Calculated properties

- aqueous conversion of [TiO(C2H3NO2)(OH)2]²⁻ (square pyramidal, singlet, ligand bound by 1 O on N and 1 carbonyl O) to [Ti(C2H3NO2)(OH)4]²⁻ (octahedral, singlet, ligand bound by 1 O on N and 1 carbonyl O), balanced by liquid water; ligand, in any protonation state: acetohydroxamate: ωB97M-V/SMD//B3LYP-D4 with 12 explicit outer waters and a learned potential's vibrations (remark: not checked against measurements; unsure by about 10 kJ/mol) standard Gibbs energy change at 25 °C 1.0 kJ/mol
- Y,F-codoped t-Hf0.5Zr0.5O2 (P42/nmc) with 12.5% Y on the cation sublattice and 6.25% F on the anion sublattice, unstressed, disorder represented by a single Hf14Zr14Y4O60F4 quasirandom cell: PBEsol (remark: not checked against measurements; the tetragonal cell is distorted, and is tetragonal only on average; the atoms moved further after the cell was relaxed, which leaves some stress) shortest edge of the pseudocubic cell 5.097 Å, middle edge of the pseudocubic cell 5.100 Å, longest edge of the pseudocubic cell 5.209 Å
- substitutional Ga on the Ta site in amorphous Cu50Ta50, site-averaged: PBEsol on r2SCAN geometries (remark: the same calculation in r2SCAN missed its lab check; a learned potential made the glass; only 2 sites gave a value; sites were chosen for an easy hop of the host's atom) activation energy of the vacancy hop relative to Ta's own (barrier difference less binding) -0.11 eV
- [Mn(HSO4)(H2O)5]+ (solvent: water), octahedral, sextet, ligand bound by 1 sulfuryl O, protonated at sulfuryl O; ligand, in any protonation state: sulfate: ωB97M-V/SMD//B3LYP-D4 with no outer waters intrinsic atomic orbital charge on Mn 1.47 e, intrinsic atomic orbital charge on the hydrogen sulfate ligand -0.92 e, mean intrinsic atomic orbital charge per water ligand 0.09 e, intrinsic atomic orbital charge on the most positive H 0.441 e, spin population on Mn 4.81
- AlH3Cl adsorbed on Al-terminated NiAl(100): RPBE//rev-vdW-DF2 (remark: the same calculation in rev-vdW-DF2 missed its lab check) formation energy (against Al(s), HCl(g) and H2(g)) -2.81 eV
- zinc-blende GaP [F-43m], (H_i–O_P) defect complex, charge +2, Cs symmetry, atom: the defect's H, with 1 O as neighbours: r²SCAN single-atom (Einstein) wavenumber (stiffest axis, with all other atoms held) 3474 cm-1, single-atom (Einstein) wavenumber (middle axis, with all other atoms held) 969 cm-1, single-atom (Einstein) wavenumber (softest axis, with all other atoms held) 556 cm-1
- HfN [Fm-3m], Pd_Hf: r²SCAN (remark: not checked against measurements) solution energy (against bulk Pd and bulk Hf) 3.54 eV
- HfZrO4 [Pc], Ag_Hf, polar orthorhombic phase, Hf and Zr in alternate (001) planes, charge -2, spin 1/2, about C1 symmetry, nucleus: O with 1 Hf at 2.06 Å, 1 Zr at 2.06 Å and 1 Ag at 2.10 Å, 2.1 Å from the atom with the most spin: r2SCAN on HSE06 geometries (remark: in a test radical the isotropic part was over 25% off the all-electron value) isotropic ¹⁷O hyperfine coupling a -61.7 MHz, axial ¹⁷O hyperfine coupling b (A∥ = a + 2b) -22.1 MHz
- reaction H2* → 2 H* on Ru/Si-terminated CsCl-type RuSi(110) precovered with 14.4 Si per nm², supercell area of 0.97 nm²: harmonic transition-state theory on optB88-vdW//rev-vdW-DF2 (remark: the same calculation in rev-vdW-DF2 missed its lab check on clean surfaces' barriers) log10 of the forward rate constant in s⁻¹ (200 °C) 0.7, log10 of the forward rate constant in s⁻¹ (300 °C) 2.2, log10 of the forward rate constant in s⁻¹ (400 °C) 3.3, log10 of the reaction probability per collision from the gas (300 °C) -9.3
- reaction Al(CH3CH(CH2)CH3)2(Me-amd)* → Al(CH3CH(CH2)CH3)2* + Me-amd* on Al/Cu-terminated η2-CuAl(001) (axes b < c < a), Me-amd: N,N'-dimethylacetamidinate: harmonic transition-state theory on optB88-vdW//rev-vdW-DF2 (remark: the same calculation in rev-vdW-DF2 missed its lab check on barriers; no saddle, as the path falls straight to the products) log10 of the backward rate constant in s⁻¹ (300 °C, per site at unit coverages) 9.7, log10 of the reaction probability per collision from the gas (300 °C) 0.0
- one Ca atom on a free-standing trigonal-prismatic (1H) NbS2 monolayer missing one S atom from its upper face: rev-vdW-DF2 (remark: not checked against measurements) barrier to pass through the sheet from where it lands (from above) 3.95 eV, barrier to pass through the sheet from where it lands (from below) 3.95 eV
- Gd(Hf) substitutional point defect at the 180° domain wall with (110) wall plane in FE orthorhombic Pca2_1 Hf0.5Zr0.5O2, tetragonal component reversed, polar layers kept in register, c-axis alternation of cation planes, charge -1, site (0, 0, 0) in fractional coordinates of the non-polar parent cell, 74 Å² of wall for each defect, switching path with O crossing the cation plane: r2SCAN+rVV10 (remark: not checked against measurements; depends on the cell's width; uncorrected for its images' field, which can attract the wall) highest overall climb for the wall to pass the defect (easier direction) 0.307 eV, highest overall climb for the wall to pass the defect (harder direction) 0.358 eV
- a single Cl adatom on Zn(0001): RPBE (remark: not checked against measurements) adsorption energy from the free atom (negative if bound) -2.875 eV
- InAlP2 [P-4m2], Re_Al: G₀W₀@r2SCAN + r2SCAN relaxation energies (remark: spin-orbit coupling matters here, and is left out; less sure for a partly filled d or f shell; not converged with the cell's size; not checked against measurements) transition level above valence band (+1/0) 0.90 eV, transition level above valence band (0/-1) 1.92 eV
- MgO [Fm-3m], Ni on Mg's site, net spin 0 μB at charge +2 and 1 μB at charge +1: r²SCAN (remark: such barriers missed their lab check, and real ones can be far lower) classical capture barrier from the configuration-coordinate curves (hole capture at charge +1) 0.15 eV, Marcus capture barrier (hole capture at charge +1) 0.15 eV
- SiF2CH3 adsorbed on Co/Si-terminated CoSi2(110): rev-vdW-DF2 shortest bond from adsorbate Si to surface Co 2.29 Å, C-H bond length within the adsorbate 1.10 Å, C-Si bond length within the adsorbate 1.87 Å, Si-F bond length within the adsorbate 1.63 Å